DFT results

| Compound | Symmetry | Case | Method | Bulk modulus [GPa] |
|---|---|---|---|---|
| SrBaO2 | R-3m | at 4 GPa | GGA-PBE | 93 |